[SevenNet-0 (machine-learned potential)] ErLaPAs [R3m], +1.5% [0001] uniaxial strain, lateral dimensions fixed: elastic strain energy = 1.982 meV per atom, uniaxial stress σ (positive in tension) = 1.623 GPa
[PET-MAD-S 1.6 (machine-learned potential)] TaFeSe₄, sheet, uniaxially strained by +3.6% along a shortest lattice vector, transverse dimensions unchanged: elastic strain energy = 9.387 meV per atom, uniaxial membrane stress (negative in compression) = 2.614 N/m
[PET-MAD-S 1.6 (machine-learned potential)] BiCl3 [Pm-3m], -1% biaxial strain in the (001) plane: elastic strain energy = 2.381 meV per atom, average in-plane stress (tensile positive) = -0.996 GPa
[PET-MAD-S 1.6 (machine-learned potential)] Au3InSn4 [P-3m1], -2.25% biaxial strain in the (11-20) plane: elastic strain energy = 4.558 meV per atom, average in-plane stress (tensile positive) = -1.411 GPa
[PBE] InAlN2 [P3m1], +0.5% uniaxial strain along [0001]: elastic strain energy = 0.219 meV per atom, uniaxial stress σ (positive in tension) = 1.307 GPa
[r2SCAN] Ba2ZrTiO6 [P4/mmm], -1% biaxial strain in the (110) plane: elastic strain energy = 3.414 meV per atom, average in-plane stress (tensile positive) = -3.730 GPa
[MACE-MPA-0 (machine-learned potential)] WN [P63mc], +1% biaxial strain in the (0001) plane: elastic strain energy = 3.270 meV per atom, average in-plane stress (tensile positive) = 3.758 GPa
[Tersoff (force field)] Ge₅Si₃ [R3m], uniaxial strain ∥ [0001]: +1.5%: elastic strain energy = 2.375 meV per atom, uniaxial stress σ (positive in tension) = 2.357 GPa